Simulation summary

We ran optB86b-vdW on stannite copper manganese tin sulfide and found that its computed bandgap is 0.00 eV. Experiment gives it a band gap of 1.59 eV (stannite, direct).
We ran MS2 on MoB in I41/amd (+3% biaxial strain in the (100) plane) and found that its electronic density of states near the Fermi level (within about 0.2 eV) is 0.366 states/eV per atom.
When magnesium tin zirconium oxide (Mg₃SnZr₂O₉) in Cmmm, No. 65 (at 12 GPa) is calculated with PET-OMat-S (machine-learned potential), the atomic volume is 12.5 Å³ per atom.
When YNi₄GeSi in Pnma, No. 62 is calculated with DFT (PBE), the atomic volume is 13.8 Å³ per atom.